DFT results

formula, space group, case, method, result
CdZnTe2, R3m, -, LDA, lattice parameter along the a axis 4.395 Å; unit-cell parameter c 21.49 Å; crystal density 6.001 g/cm³; mean nearest-neighbour distance 2.644 Å; average distance from Te to its 4 nearest neighbors 2.692 Å
Si, P-1, "P substituting for Si (site 1 of 4), 1 in 32", PBEsol, lattice parameter along the a axis 3.891 Å; b lattice parameter 6.270 Å; unit-cell parameter c 7.090 Å; average bond length at the dopant site (4 nearest neighbors) 2.335 Å; change in cell volume per atom -0.697 %